Q: What does PBE give for the (11-20) face of barium monosulfide (BaS) [P6_3/mmc] (thickness t = 6.6 Å)?
A: The CBM depth below vacuum is 2.3 eV.
Measurements on BaS (cubic, Fm-3m) find an electron affinity of 0.84 eV (800 K).

Task: estimate the PBE+D3 result for orthorhombic magnesium silicon nitride(100) surface (thickness t = 5.3 Å).
Answer: CBM depth below vacuum 2.2 eV

Q: What does HSE06+D3(BJ) give for the (010) face of MgSnO2 (magnesium tin oxide) [P2_1/m] (thickness t = 7.0 Å)?
A: The CBM depth below vacuum is 2.5 eV.

Q: What does vdW-DF-cx give for the (010) face of discandium trisulfide (Sc2S3) [C2/m] (thickness t = 5.5 Å)?
A: The CBM depth below vacuum is 3.7 eV.